Calculated properties

crystal  system  theory  lanthanum 6s content of the orbital containing the added electron in the relaxed negative ion [%]  lanthanum 5d content of the orbital containing the added electron in the relaxed negative ion [%]  fraction of the relaxed anion's excess-electron orbital outside the occupied free-atom shells [%]  RMS radius of the excess-electron orbital in the relaxed anion [Å]
gaseous La(OEt)3  name: triethoxolanthanum  ωB97M-V//ωB97X-D3(BJ)  47  16  34  3.2
gaseous LaH(OEt)2  name: diethoxohydridolanthanum  ωB97M-V//ωB97X-D3(BJ)  40  21  35  3.1